Calculated properties

We ran r²SCAN+rVV10 on rhombohedral Rb31GaB2F8Br24Cl6 in R3m and found that its volume is 35.1 Å³ per atom.